We ran HSE06 on a Se–O defect pair (Se_As–O_As) in gallium arsenide (charge +1, spin 1/2, about Cs symmetry, nucleus: As with 4 Ga at 2.45 to 2.46 Å, 6.22 Å from the atom with the most spin, mean of 2 alike) (remark: this charge is never the stable one; rough, as it's sensitive to the k-mesh) and found that its quadrupole coupling constant e²qQ/h of ⁷⁵As is -6.00 MHz and its nuclear quadrupole coupling asymmetry η is 0.40.